Computed values

The reaction O-Zr(NEtMe)3* + NH2 → O-Zr(NEtMe)2(NMeCHMe)* + NH3 (hydrogen abstraction by a radical; following O-H* + Zr(NEtMe)4 → O-Zr(NEtMe)3* + HNEtMe; the grafted Zr is bonded to one O and one OH of the surface) on α-cristobalite SiO2(101) surface with 4.9 single silanol groups/nm² (1.63 nm² cell) was studied in r²SCAN+rVV10 (remark: the saddle may be that of another motion), where its change in zero-point energy from the adsorbed initial state to the transition state equals -0.01 eV and its zero-point energy correction to the transition-state energy relative to the separated reactants equals 0.04 eV.
The recoil ejection of Cl from the surface of originally bare monoclinic HfO2(-111) to which HCl has been added at 0.8 per nm² (kick along the outward normal to the Cl atom, which has 3 Cl-Hf bonds to the surface and is outermost, 1.31 nm² cell at 0 K) was studied in r²SCAN molecular dynamics (remark: not checked against measurements), where its estimated kinetic energy remaining in the outward motion of Cl once free of the surface, given a recoil of 6.535 eV equals 0.47 eV and its estimated kinetic energy remaining in the outward motion of Cl once free of the surface, given a recoil of 8.003 eV equals 1.91 eV.
Within DD-r²SCAN, mercury substituting for titanium in rutile TiO2 (net spin 1 μB at charge +1 and 0 μB at charge 0) (remark: one charge is never the lowest (negative U); depends on the cell's size; such barriers missed their lab check, and real ones can be far lower) is found to have a classical thermal barrier for electron capture from the 1D configuration-coordinate model, starting charge state +1 of 0.80 eV and an electron capture barrier from Marcus theory (initial charge state +1) of 0.79 eV.
An O atom (neighbours Ga at 1.82 Å (which has 4 O), In at 2.23 Å (5 O), In at 2.24 Å (5 O)) in non-crystalline In-Ga oxide of metal composition In:Ga = 3:1 (defect-free, quenched sample 3, 1 eV broadening, energy scale calibrated to ZnO's measured peak) was studied in LAK with a full core hole on r²SCAN geometries (remark: such values missed their lab check; a learned potential made the glass), where its O K-edge absorption onset at a cross section of 0.25 Mb equals 531.53 eV, its O K-edge XAS centroid (528–548 eV) equals 538.03 eV, its E_peak (O K-edge XAS, peak 1 of 3) equals 533.9 eV, its energy of the 2nd of 3 maxima in the oxygen K-edge X-ray absorption spectrum equals 536.8 eV and its position of the 3rd of 3 oxygen K-edge X-ray absorption peaks equals 542.4 eV.
Within optB86b-vdW, a bilayer of H-WSTe (S-W-Te from the bottom) on H-WSTe (Te-W-S from the bottom) in AbA CbC stacking (sites lettered from the bottom, anions in capitals) (remark: not checked against measurements) is found to have an interlayer shear mode frequency in the rigid-layer approximation of 15.1 cm-1 and a layer-breathing phonon frequency with the layers treated as rigid of 24.4 cm-1.
Within r²SCAN, a Zn atom (bonded to 4 O; to 3 O without the defect; 3.12 Å from the defect) at interstitial H (charge -1; as a hydroxyl; nearest metals Ga at 2.4 Å, Zn at 2.6 Å, Zn at 2.7 Å, Zn at 3.1 Å and Ga at 3.2 Å) in amorphous Ga-Zn oxide (Ga:Zn = 2:1) (remark: not checked against measurements; a learned potential made the glass; metals trap two of the electrons; without the cell's charged background, about 0.2 eV higher per unit of positive charge; with the core hole its sign may differ) is found to have an initial-state ΔBE(Zn 1s) vs. the Zn mean in the defect-free film of 0.18 eV and an initial-state ΔBE(Zn 1s) vs. the same atom without the defect of -0.60 eV.
Within ωB97M-V/C-PCM//B3LYP-D4, Si–O bond cleavage in SiF3-OTi(OH)3 (titanium silicate cluster model) by H3PO4 in aqueous solution (3 further explicit waters, etchant at 1 mol/L, associative path) (remark: this method missed its lab check; the change with temperature is unreliable; the vibrations don't confirm a saddle; the metal has fewer neighbors than in many solids, so may react far more easily than its film; the metal may hold too few waters; forms with a further bridge, which can be much lower, were left out) is found to have a log10 of the reaction rate per bond in 1/s from the Eyring equation at 80 °C with 1 M etchant of 4.6 and a log10 of the reaction rate per bond in 1/s from the Eyring equation at 160 °C with 1 M etchant of 4.2.
Within r²SCAN, titanium diffusion by exchange with a vacancy in Mo3Si (Pm-3n, #223) (on Mo's site, paired with a vacancy of Mo) is found to have a titanium Bader net charge in the minimum-energy state of 1.21 e, a local magnetic moment on Ti in the most stable configuration of 0 Bohr magnetons, a defect-induced volume change upon relaxation, lowest-energy state of -6.0 Å³, a shortest Ti-Mo distance in the lowest-energy state of 2.43 Å and a shortest Ti-Si distance in the lowest-energy state of 2.71 Å.
Within r²SCAN on HSE06 geometries, phosphorus substituting for oxygen in bixbyite In2O3 (Ia-3, #206) (charge +2, spin 1/2, about C1 symmetry, nucleus: O with 4 In at 2.13 to 2.25 Å, 2.95 Å from the atom with the most spin) (remark: this charge is never the stable one) is found to have a ¹⁷O CQ of 1.82 MHz and a local spin population from Voronoi analysis of 0.052 electrons.
Within LAK on r²SCAN geometries, a Zn atom (bonded to 4 O; 3.10 Å from the defect) at an O vacancy (charge 0; the missing O was bonded to 2 In and 2 Zn; nearest metals In at 1.3 Å, Zn at 2.1 Å, In at 2.4 Å, Zn at 3.1 Å and Zn at 3.1 Å) in amorphous In-Ga-Zn oxide (In:Ga:Zn = 2:1:3) (remark: such values missed their lab check; a learned potential made the glass) is found to have a zinc-67 quadrupolar coupling C_Q of 15.9 MHz.
Within r²SCAN+rVV10//rev-vdW-DF2, MeCpH adsorbed on Si-terminated HfSi(210) (axes b < c < a) (MeCpH: 1-methylcyclopentadiene) (remark: the same calculation in rev-vdW-DF2 missed its lab check) is found to have an E_ads (negative if bound) of -1.33 eV and a reaction energy of formation from gaseous CH4 and gaseous H2 of 5.98 eV.
Within r²SCAN, an O atom (bonded to 1 Ga and 2 Zn; 2.79 Å from the defect) at an O vacancy holding one H (charge -1; as H on metal; the missing O was bonded to 3 Ga; nearest metals Ga at 1.6 Å, Ga at 2.1 Å, Ga at 2.2 Å, Zn at 3.2 Å and Ga at 3.6 Å) in non-crystalline Ga-Zn oxide of metal composition Ga:Zn = 5:1 (remark: not checked against measurements; a learned potential made the glass; metals trap two of the electrons; without the cell's charged background, about 0.2 eV higher per unit of positive charge; with the core hole its sign may differ) is found to have an initial-state ΔBE(O 1s) vs. the O mean in the defect-free film of -0.54 eV and an initial-state ΔBE(O 1s) vs. the same atom without the defect of -0.09 eV.
Within CCSD(T)//ωB97X-D3(BJ), the gas-phase ion-pair formation e⁻ + Zr(NH2)3(NMe2) → Zr(NH2)3⁺ + NMe2⁻ + e⁻ (remark: not checked against measurements) is found to have a reaction threshold energy from thermochemistry at 0 K of 9.13 eV.
A complex of hydrogen at an interstitial site and indium substituting for cadmium in zinc-blende CdTe (charge 0, atom: Te with 1 In at 2.83 Å and 3 Cd at 2.86 to 2.87 Å, 2.8 Å from the defect) was studied in HSE06 ΔSCF on r²SCAN geometries (remark: such values missed their lab check, which had only other elements), where its ΔEB(Te 3d) relative to the perfect crystal equals 0.10 eV.
Within r²SCAN+rVV10, the band of the umbrella of CH3 bonded to Ge (one mode per cell) at the reacting site after the step SiH3CH3(g) → SiH3* + CH3* (at the two atoms of one dimer (bare Ge and bare Ge)) on Si(001)-(2×1):H surface (termination intact outside the sites involved) (2.4 nm² cell) (remark: not checked against measurements; the product may have lower forms) is found to have an IR intensity per cell with the field normal to the surface of 2.3 km/mol.
Within HSE, Sr on Si's site in Si2CN4 (Aea2) is found to have a zero-phonon line for electron capture in charge state -1 of 3.89 eV, a relaxation energy for electron capture in charge state -1 of 1.07 eV, an average phonon energy for electron capture in charge state -1 of 96 meV, a classical nonradiative multiphonon (NMP) barrier for electron capture in charge state -1 of 1.86 eV, a PL band maximum ħω_max for radiative capture of a CBM electron in charge state -1 of 2.82 eV and a photoluminescence linewidth at 300 K for recombination of a conduction-band electron with the defect in charge state -1 of 0.78 eV.
Within PBE0-D3(BJ)/SMD//B3LYP-D4, the aqueous cleavage of the Mo-O bond of MoO2(OH)-OMoO2OH (a cluster model of MoO3) by HF2⁻ (1 further explicit water, etchant at 1 mol/L, a path on which the metal first binds the new group) (remark: this method missed its lab check; includes the metal's uptake of water; the metal may hold too few waters; with so few waters the separated reactants lie too high, so the etchant seems too reactive; forms with a further bridge, which can be much lower, were left out) is found to have a Gibbs free energy of association of the separated reactants into the reactant complex at 25 °C of -22.0 kJ mol⁻¹, a free energy of TS1 (Mo–F formation with H transfer) relative to the isolated reactants at 25 °C of 0.0 kJ mol⁻¹, a Gibbs free energy of the first intermediate (bond intact, new non-water ligand on the metal) relative to the separated reactants at 25 °C of -27.5 kJ mol⁻¹, a ΔG_TS2 (Mo-F bond forming + H transfer, T = 25 °C, relative to the free reactants) of -17.1 kJ mol⁻¹, a G(INT2) − G(separated reactants) at 25 °C (bond intact, new non-aqua ligand on the metal) of -34.4 kJ mol⁻¹ and a G(TS3, Mo-O breaking + H transfer) − G(separated reactants) at 25 °C of -7.9 kJ mol⁻¹.
Within r²SCAN, an O atom (neighbours Zn at 1.87 Å (which has 4 O), In at 2.08 Å (5 O), In at 2.12 Å (5 O); 2.62 Å from the defect) at an O vacancy holding one H (charge -1; as H on metal; the missing O was bonded to 3 In and 1 Zn; nearest metals In at 2.0 Å, In at 2.0 Å, Zn at 2.3 Å, In at 2.5 Å and In at 3.7 Å) in amorphous In-Ga-Zn-O (In:Ga:Zn = 5:1:3) (remark: such values missed their lab check; a learned potential made the glass; it may ionize in a larger cell; metals trap two of the electrons, and in HSE06 such forms are almost never as stable as charge +1) is found to have a NQCC C_Q for ¹⁷O of 2.93 MHz and a quadrupolar asymmetry of 0.62.
An O atom (in CH3O; bonded to C, and to Si of the surface) of reacted MeOH (split into CH3O (on Si) and H (on C)) on bare 4H-SiC(11-20) (coverage 0.93 per nm²) was studied in r²SCAN on r²SCAN+rVV10 geometries (remark: other products may be lower), where its Bader atomic charge q(O) in the electronic ground state equals -1.40 e, its atoms-in-molecules (AIM) charge on O with the core vacancy present and its charge counted equals -0.80 e and its number of electrons gained by the adsorbate on core-hole formation from Bader analysis, which overestimates the charge transfer equals 0.20.
the aqueous cleavage of the Zn-O bond of Zn(OH)(H2O)2-OSn(OH)3 (a cluster model of an oxide of In, Ga, Zn or Sn, such as IGZO or ITO) by HF with H3O⁺ (3 further explicit waters, etchant at 1 mol/L, its parts already together, a path on which the metal first binds the new group) was studied in ωB97M-V/C-PCM//B3LYP-D4 (remark: this method missed its lab check; includes the metal's uptake of water; the metal may hold too few waters; forms with a further bridge, which can be much lower, were left out), where its Gibbs free energy of association of the separated reactants into the reactant complex at 25 °C equals -181.9 kJ mol⁻¹, its first transition-state free energy referenced to the reactants at infinite separation (zinc–fluorine bond formation, 25 °C) equals -165.0 kJ mol⁻¹, its Gibbs free energy of the first intermediate (bond intact, new non-water ligand on the metal) relative to the separated reactants at 25 °C equals -190.7 kJ mol⁻¹, its ΔG(separated reactants → TS2) at 25 °C (H transfer) equals -136.3 kJ mol⁻¹, its G(INT2) − G(separated reactants) at 25 °C (bond intact, new non-aqua ligand on the metal) equals -154.4 kJ mol⁻¹ and its G(TS3, Zn-O breaking) − ΣG(isolated reactants) at 25 °C equals -153.1 kJ mol⁻¹.
Within r²SCAN+rVV10, adsorbed BCl3 on clean TiC(100) (coverage 0.82 per nm², intact) is found to have a total Bader charge summed over the adsorbate atoms, net of nuclear charge of -0.14 e and a ΔΦ of 0.53 eV.
Within ωB97M(2) with measured sublimation enthalpies and rev-vdW-DF2's formation energy of the solid, the reaction Ni(iPr-amd)2(g) + 1/3 Si3H8(g) → NiSi(s) + 2 CH3CH(CH3)NCHCH3(g) + 4/3 CH3CCH(g) + 2 HCN(g) + 11/3 H2(g) (iPr-amd: N,N'-diisopropylacetamidinate) (remark: the same calculation in ωB97M-V missed its lab check) is found to have an enthalpy of reaction at 298 K of 4.63 eV.
Within all-electron r²SCAN ΔSCF on r²SCAN+rVV10 geometries, a Cl atom (bonded to Zn; one of 2 alike) of gaseous zinc dichloride (ZnCl2) (isolated molecule) (remark: its lab check passed, but lacked some of these elements) is found to have a Cl 2p3/2 binding energy shift relative to Cl bonded to H in gas-phase HCl of -1.31 eV.
MoOCl3* → MoCl3* + O* on Mo(110) precovered with 8.0 Cl/nm² (1.12 nm² cell) was studied in RPBE//rev-vdW-DF2 (remark: the layer rearranges into a higher form than its reference, and a lower one may exist), where its transition-state level on the energy profile, with the gas-phase reactant as zero equals 2.57 eV and its change in apparent activation energy relative to the clean surface, both measured from the gas phase equals 5.29 eV.